HfTi2Mo [F-43m] / PBEsol / density: 8.99 g/cm³ / energy above competing phases: 123 meV/atom / states at Fermi level: 1.91 per eV per atom
Dy$_2$O$_2$Se [P-3m1, No. 164] / DD-r2SCANH (remark: 4f levels left out) / excess of the least direct gap over the band gap by DD-r2SCANH: 0.21 eV